Simulation summary

crystal; symmetry; theory; result
Sr-Au-In compound SrAu2In; R-3m; r2SCAN; "principal EFG component Vzz at the Sr site -2.94 ×10²¹ V/m²; ηQ(Sr) 0.00; Sr quadrupolar coupling magnitude 21.7 MHz; highest NQR transition frequency for Sr 3.61 MHz; principal EFG component Vzz at the In site 14.8 ×10²¹ V/m²; ηQ(In) 0.00"
barium rhodium arsenide BaRhAs2; Fmm2; r2SCAN; "principal EFG component Vzz at the Ba site -9.24 ×10²¹ V/m²; ηQ(Ba) 0.07; Ba quadrupolar coupling magnitude 52.7 MHz; highest NQR transition frequency for Ba 26.4 MHz; principal EFG component Vzz at the Rh site -0.84 ×10²¹ V/m²; ηQ(Rh) 0.48"
lanthanum magnesium indium oxide LaMgIn4O8; R3m; r2SCAN; "principal EFG component Vzz at the La site 3.99 ×10²¹ V/m²; ηQ(La) 0.00; La quadrupolar coupling magnitude 19.9 MHz; highest NQR transition frequency for La 4.26 MHz; principal EFG component Vzz at the Mg site -0.65 ×10²¹ V/m²; ηQ(Mg) 0.00"
Cl1 H5 Na6; C2/m; r2SCAN; "principal EFG component Vzz at the Cl site -0.24 ×10²¹ V/m²; ηQ(Cl) 0.02; Cl quadrupolar coupling magnitude 0.480 MHz; highest NQR transition frequency for Cl 0.240 MHz"
sodium neptunium fluoride NaNp2F9; Pnma; r2SCAN+U; "principal EFG component Vzz at the Na site 0.81 ×10²¹ V/m²; ηQ(Na) 0.39; Na quadrupolar coupling magnitude 2.03 MHz; highest NQR transition frequency for Na 1.04 MHz"
Ba-Pd-Ag-In compound BaPdAgIn; R3m; r2SCAN; "principal EFG component Vzz at the Ba site -10.3 ×10²¹ V/m²; ηQ(Ba) 0.00; Ba quadrupolar coupling magnitude 58.9 MHz; highest NQR transition frequency for Ba 29.5 MHz; principal EFG component Vzz at the Pd site 9.45 ×10²¹ V/m²; ηQ(Pd) 0.00"
thallium lanthanum promethium sulfide Tl2LaPmS4; P2/m; r2SCAN+rVV10; "principal EFG component Vzz at the La site 5.25 ×10²¹ V/m²; ηQ(La) 0.16; La quadrupolar coupling magnitude 26.2 MHz; highest NQR transition frequency for La 5.59 MHz"
B2 Ca1 La1 Pd2 Pt6; P6/mmm; r2SCAN; "principal EFG component Vzz at the Ca site 3.09 ×10²¹ V/m²; ηQ(Ca) 0.00; Ca quadrupolar coupling magnitude 3.04 MHz; highest NQR transition frequency for Ca 0.652 MHz; principal EFG component Vzz at the La site 14.4 ×10²¹ V/m²; ηQ(La) 0.00"
lanthanum gallium oxide LaGaO3; P4/mbm; r2SCAN; "principal EFG component Vzz at the La site 18.2 ×10²¹ V/m²; ηQ(La) 0.16; La quadrupolar coupling magnitude 90.5 MHz; highest NQR transition frequency for La 19.3 MHz; principal EFG component Vzz at the Ga site 0.45 ×10²¹ V/m²; ηQ(Ga) 0.00"
sodium nickel indium chloride NaNiInCl6; P-31c; r2SCAN+U; "principal EFG component Vzz at the Cl site -11.6 ×10²¹ V/m²; ηQ(Cl) 0.51; Cl quadrupolar coupling magnitude 22.9 MHz; highest NQR transition frequency for Cl 12.0 MHz"
thorium chromium germanide ThCr2Ge2; I4/mmm; r2SCAN; "principal EFG component Vzz at the Th site -4.57 ×10²¹ V/m²; ηQ(Th) 0.00; Th quadrupolar coupling magnitude 343 MHz; highest NQR transition frequency for Th 103 MHz; principal EFG component Vzz at the Cr site 1.66 ×10²¹ V/m²; ηQ(Cr) 0.00"
SrFe2(PO4)2·2H2O; C2/m; r2SCAN+U; "principal EFG component Vzz at the P site -1.18 ×10²¹ V/m²; ηQ(P) 0.41"
C14H13N3O3S; P2_1; r2SCAN+rVV10; "principal EFG component Vzz at the S site 1.90 ×10²¹ V/m²; ηQ(S) 0.66; S quadrupolar coupling magnitude 3.18 MHz; highest NQR transition frequency for S 1.70 MHz"
CsRb2F3; Immm; r2SCAN; "principal EFG component Vzz at the Cs site 4.24 ×10²¹ V/m²; ηQ(Cs) 0.53; Cs quadrupolar coupling magnitude 0.352 MHz; highest NQR transition frequency for Cs 0.073 MHz; principal EFG component Vzz at the Rb site -1.41 ×10²¹ V/m²; ηQ(Rb) 0.88"
La-Y-Ag compound La6YAg5; Cmmm; r2SCAN; "principal EFG component Vzz at the Y site -5.14 ×10²¹ V/m²; ηQ(Y) 0.94"
Y-Zr-Zn compound Y5ZrZn4; P4/mmm; r2SCAN; "principal EFG component Vzz at the Zr site 2.41 ×10²¹ V/m²; ηQ(Zr) 0.00; Zr quadrupolar coupling magnitude 10.3 MHz; highest NQR transition frequency for Zr 3.08 MHz"
Tm-Co-Al compound Tm2Co2Al; Immm; r2SCAN; "principal EFG component Vzz at the Co site 1.65 ×10²¹ V/m²; ηQ(Co) 0.15; Co quadrupolar coupling magnitude 16.7 MHz; highest NQR transition frequency for Co 3.58 MHz; principal EFG component Vzz at the Al site 2.89 ×10²¹ V/m²; ηQ(Al) 0.77"
ordered Zr0.5Ti1.5Mo; P4/mmm; r2SCAN; "principal EFG component Vzz at the Zr site -8.52 ×10²¹ V/m²; ηQ(Zr) 0.00; Zr quadrupolar coupling magnitude 36.3 MHz; highest NQR transition frequency for Zr 10.9 MHz; principal EFG component Vzz at the Mo site 5.29 ×10²¹ V/m²; ηQ(Mo) 0.00"
strontium palladium copper antimonide Sr2Pd4CuSb3; P-4m2; r2SCAN; "principal EFG component Vzz at the Sr site 0.28 ×10²¹ V/m²; ηQ(Sr) 0.46; Sr quadrupolar coupling magnitude 2.03 MHz; highest NQR transition frequency for Sr 0.332 MHz; principal EFG component Vzz at the Cu site 2.89 ×10²¹ V/m²; ηQ(Cu) 0.00"
Sr4Ti3IrO12; P4/m; r2SCAN; "principal EFG component Vzz at the Sr site 0.76 ×10²¹ V/m²; ηQ(Sr) 0.20; Sr quadrupolar coupling magnitude 5.60 MHz; highest NQR transition frequency for Sr 0.931 MHz"
Ti4CP2; Pbam; r2SCAN; "principal EFG component Vzz at the C site -1.50 ×10²¹ V/m²; ηQ(C) 0.29; principal EFG component Vzz at the P site 2.36 ×10²¹ V/m²; ηQ(P) 0.10"
cesium thorium selenide Cs2Th2Se5; Cmce; r2SCAN+rVV10; "principal EFG component Vzz at the Cs site -9.04 ×10²¹ V/m²; ηQ(Cs) 0.52; Cs quadrupolar coupling magnitude 0.749 MHz; highest NQR transition frequency for Cs 0.156 MHz; principal EFG component Vzz at the Th site -7.13 ×10²¹ V/m²; ηQ(Th) 0.30"
lithium silver calcium fluoride Li4Ag3CaF12; Im-3; r2SCAN; "principal EFG component Vzz at the Li site -0.011 ×10²¹ V/m²; ηQ(Li) 0.00; Li quadrupolar coupling magnitude 0.011 MHz; highest NQR transition frequency for Li 0.005 MHz; principal EFG component Vzz at the Ag site -8.99 ×10²¹ V/m²; ηQ(Ag) 0.61"
CaMg2Pt; Cmcm; r2SCAN; "principal EFG component Vzz at the Ca site 3.25 ×10²¹ V/m²; ηQ(Ca) 0.74; Ca quadrupolar coupling magnitude 3.20 MHz; highest NQR transition frequency for Ca 0.646 MHz; principal EFG component Vzz at the Mg site 1.29 ×10²¹ V/m²; ηQ(Mg) 0.77"